Bi3InO6 in R-3, rhombohedral was studied in DFT (r2SCAN), where its calculated E_g equals 2.72 eV.

Within DFT (r2SCAN), GaTi3N4 in R3m is found to have a net spin moment of 0.00 μB/atom.

The (112) facet of Al2BiP in I-42d, tetragonal was studied in r2SCAN+rVV10, where its surface formation energy equals 0.90 J m⁻².

SbI2Cl in P-1 (light: 405, lifetime: 1, gap: HSE06, bands: semilocal) was studied in HSE06, with r2SCAN's spin-orbit correction, where its calculated absorber band gap in the cell equals 2.61 eV.

Within r2SCAN+rVV10, the (10-11) facet of CsF13Zr3 in P63mc, hexagonal is found to have a surface formation energy of 0.42 J m⁻².

CrTiMoO6 in P-421m was studied in r2SCAN+U, where its bulk modulus equals 229 GPa.

Mn2NbSn in Fm-3m, cubic (j: 0.84, double counting: fixed, bands: r2scan, kelvin: 600) was studied in r2SCAN+DMFT at 600 K with J = 0.84 eV and a fixed double counting, where its relative DMFT spectral weight of the magnetic ions at the poorer gap edge (taken as 0 for no gap or a gap set by a wide band) equals 0.00 %.

Li3Te2 in P-3m1, trigonal was studied in DFT (r2SCAN), where its volume equals 24.2 Å³ per atom.

MnPdGe2 in P21/m was studied in DFT (r2SCAN), where its density equals 8.04 g/cm³, its energy relative to the most stable decomposition products equals 36 meV/atom, its cohesion energy equals 4.04 eV atom⁻¹ and its D(E_F) equals 0.29 per eV per atom.

Within r2SCAN+rVV10, Bi6Si3Ta10 in C2, monoclinic (no spin) is found to have a density of 12.03 g/cm³, a cohesion energy of 6.19 eV atom⁻¹ and a D(E_F) of 0.457 per eV per atom.

Within the relaxation of a second structure type (r2SCAN), MgSnN2 in R-3m is found to have a calculated chalcopyrite-phase band gap E_g with the functional used of 1.50 eV.

B3NiTi2 in Pmmm, orthorhombic was studied in the RPA on formation and cohesion (on r2SCAN's orbitals) (remark: from hcp Ti), where its RPA formation energy equals -0.87 eV atom⁻¹.

bixbyite In2O3 was studied in DFT (r2SCAN), where its calculated E_g^dir equals 1.66 eV. In experiments on In2O3 (Ia-3), the band gap is 2.9 eV (bixbyite, direct).

Within hybrid DFT (HSE06), CoF3 in C2/c, monoclinic is found to have a largest atomic magnetic moment of 3.17 μ_B, a magnetization of 0.00 T and an energy of the lowest non-ferromagnetic order relative to the ferromagnetic state of -135 meV per magnetic atom. As measured, CoF3 (R-3c) has an ordered moment of 4.4 μB (for Co, 4.2 K).

Within DFT (r2SCAN), O5Sr3Ta in P3, trigonal is found to have a volume of 15.9 Å³ per atom.

Ir2O10W2Zn in P42/mnm, tetragonal was studied in B3LYP, where its enthalpy of formation equals -1.67 eV atom⁻¹.